Computed values

At the r2SCAN meta-GGA level, the triclinic Lu$_{17}$Al$_{6}$MoO$_{36}$(1-10) surface (P1) (remark: may be polar) shows an E$_{surf}$ of 1.63 J m⁻².

According to r2SCAN meta-GGA, the orthorhombic La$_{2}$InSb(010) surface (Cmcm) has an E$_{surf}$ of 0.54 J m⁻².

At the DFT (PBEsol) level, the (001) surface of V3GaN (Cmcm) shows an E$_{surf}$ of 2.42 J m⁻².

According to r2SCAN meta-GGA, the monoclinic MoRh$_{16}$Pt$_{7}$(010) surface (Cm) has an E$_{surf}$ of 2.51 J m⁻².

At the DFT (PBEsol) level, the hexagonal Zr$_{5}$GaSn$_{3}$(10-10) surface (P6$_{3}$/mcm) shows an E$_{surf}$ of 1.56 J m⁻².

At the r2SCAN meta-GGA level, the monoclinic Nb$_{2}$O$_{3}$(100) surface (C2/c) shows an E$_{surf}$ of 1.35 J m⁻².

According to r²SCAN+rVV10, the tetragonal Ce$_{2}$CoSb$_{4}$(001) surface (P-4m2) has an E$_{surf}$ of 1.06 J m⁻².

According to r2SCAN meta-GGA, the orthorhombic HfZr$_{2}$N$_{4}$(100) surface (Pnma) (remark: may be polar) has an E$_{surf}$ of 1.78 J m⁻².

According to r2SCAN meta-GGA, the NiAs-type CuSn(11-22) surface has an E$_{surf}$ of 0.78 J m⁻².

According to r2SCAN meta-GGA, the D03 FeCo$_{3}$(111) surface has an E$_{surf}$ of 2.63 J m⁻².

At the r2SCAN meta-GGA level, the monoclinic Ta$_{2}$Ni$_{7}$(11-3) surface (C2/m) (no spin) shows an E$_{surf}$ of 2.48 J m⁻².

According to r²SCAN+rVV10, the hexagonal Y$_{2}$Ni$_{12}$As$_{7}$(10-10) surface (P-6) (no spin) has an E$_{surf}$ of 1.34 J m⁻².

At the r2SCAN meta-GGA level, the orthorhombic KCaI$_{3}$(011) surface (Cmcm) shows an E$_{surf}$ of 0.19 J m⁻².

According to r2SCAN meta-GGA, the orthorhombic ScNiGe(201) surface (Pnma) (no spin) has an E$_{surf}$ of 1.65 J m⁻².

According to r2SCAN meta-GGA, the Th2Zn17-type Y$_{2}$Fe$_{17}$(11-20) surface has an E$_{surf}$ of 2.08 J m⁻².

At the r²SCAN+U+rVV10 level, the (100) surface of MgO (Fm-3m) shows an E$_{surf}$ of 1.27 J m⁻². Measurements on it find a surface energy of 1.2 J/m² ((100) face, fracture energy, fracture experiments).

At the r2SCAN meta-GGA level, the trigonal Ga$_{35}$VN$_{36}$(10-10) surface (P3m1) shows an E$_{surf}$ of 1.82 J m⁻².

At the r2SCAN meta-GGA level, the orthorhombic Sc$_{2}$Pt$_{3}$Si$_{5}$(132) surface (Cmc2$_{1}$) shows an E$_{surf}$ of 1.22 J m⁻².

According to r2SCAN meta-GGA, the tetragonal SrIr$_{4}$In$_{2}$Ge$_{4}$(301) surface (I-42m) (remark: may be polar) has an E$_{surf}$ of 1.39 J m⁻².

According to r²SCAN+rVV10, the hexagonal CaGa$_{5}$(20-21) surface (P6/mmm) has an E$_{surf}$ of 0.62 J m⁻².

At the r²SCAN+rVV10 level, the rhombohedral Ba$_{4}$IrO$_{6}$(01-12) surface (R-3c) shows an E$_{surf}$ of 1.06 J m⁻².

At the r2SCAN meta-GGA level, the (011) surface of Lu16Bi15NbO48 (P1) shows an E$_{surf}$ of 0.69 J m⁻².

According to r2SCAN meta-GGA, the orthorhombic La$_{5}$Ge$_{6}$(111) surface (Cmmm) has an E$_{surf}$ of 0.75 J m⁻².

At the r2SCAN meta-GGA level, the tetragonal Ti$_{8}$CO$_{4}$(001) surface (P-4m2) shows an E$_{surf}$ of 1.54 J m⁻².

According to r²SCAN+rVV10, the (321) surface of ThTe (Pm-3m) has an E$_{surf}$ of 1.22 J m⁻².

According to r2SCAN meta-GGA, the tetragonal Cu$_{9}$In$_{11}$Se$_{20}$(100) surface (I-4) has an E$_{surf}$ of 0.50 J m⁻².

At the r2SCAN meta-GGA level, the triclinic Mg$_{4}$Ti$_{5}$NbO$_{16}$(01-2) surface (P1) shows an E$_{surf}$ of 1.10 J m⁻².

At the r2SCAN meta-GGA level, the monoclinic Li$_{16}$Ta$_{15}$NbO$_{48}$(021) surface (Cm) shows an E$_{surf}$ of 0.81 J m⁻².

At the r2SCAN meta-GGA level, the orthorhombic Zr$_{3}$SiC(023) surface (Cmcm) shows an E$_{surf}$ of 2.15 J m⁻².

At the r2SCAN meta-GGA level, the tetragonal Cu$_{3}$AlS$_{4}$(213) surface (I-42m) shows an E$_{surf}$ of 0.64 J m⁻².

According to DFT (PBEsol), the (301) surface of Hf3Si2 (P4/mbm) has an E$_{surf}$ of 2.42 J m⁻².

According to r2SCAN meta-GGA, the (211) surface of Mg3ZnSe4 (P-43m) has an E$_{surf}$ of 0.70 J m⁻².